At the transition-state theory on r²SCAN+rVV10 level, the reaction O-Ta(NtBu)(NMe2)2* + NH3 → O-Ta(NtBu)(NH2)(NMe2)* + HNMe2 (co-reactant's ligand exchange; following O-H* + Ta(NtBu)(NMe2)3 → O-Ta(NtBu)(NMe2)2* + HNMe2; the grafted Ta is bonded to one O of the surface) on α-cristobalite SiO2(101) with 4.9 single silanols per nm² (1.63 nm² cell) (remark: this method missed its lab check on barriers; a lower path may exist) shows a log10 of the rate of crossing the barrier in s⁻¹ (from the gas at 1 Torr, per free site, 100 °C) of -0.1, a log10 of the rate of crossing the barrier in s⁻¹ (from the gas at 1 Torr, per free site, 200 °C) of 0.3, a log10 of the rate of crossing the barrier in s⁻¹ (from the gas at 1 Torr, per free site, 300 °C) of 0.6, a log10 of the rate of crossing the barrier in s⁻¹ (from the gas at 1 Torr, per free site, 400 °C) of 0.8, a log10 of the rate constant of crossing the barrier in s⁻¹ (from the adsorbed state, 100 °C) of 2.5 and a log10 of the rate constant of crossing the barrier in s⁻¹ (from the adsorbed state, 200 °C) of 4.7.